First-principles data

A silver atom occupying a magnesium lattice site in Mg₃Y₃PtPd₂ [P31m] (1 in 9) was studied in r2SCAN, where its substitution energy E_sub equals 0.21 eV.